Calculated properties

Fr2PdTe2 (Immm) | r2SCAN+rVV10 | electron mass parallel to the a-axis: 0.46 m_0 | electron effective mass m_e* along the b direction: 0.63 m_0 | electron effective mass along c: 2.0 m_0
ordered Cr3Ga0.5Al0.5 (Pm-3) | DFT (r2SCAN) | size of the Ga NMR quadrupolar coupling C_Q: 11.1 MHz | maximum gallium nuclear quadrupole resonance (NQR) frequency: 5.57 MHz | zz component of the Al electric-field-gradient tensor in its principal axis system: 0.77 ×10²¹ V/m² | aluminum electric field gradient (EFG) asymmetry parameter: 0.00 | size of the Al NMR quadrupolar coupling C_Q: 2.73 MHz | maximum aluminum nuclear quadrupole resonance (NQR) frequency: 0.819 MHz
ordered InGa0.5Al0.5Se3 (C2/c) | r2SCAN+rVV10 | ⟨q_Bader⟩(In): 1.22 e | ⟨q_Bader⟩(Ga): 1.07 e | ⟨q_Bader⟩(Al): 2.22 e | ⟨q_Bader⟩(Se): -0.96 e
AsAu6Cu5 (Immm) | DFT (r2SCAN) | ρλ product along the least favorable axis: 19.5 ×10⁻¹⁶ Ω m²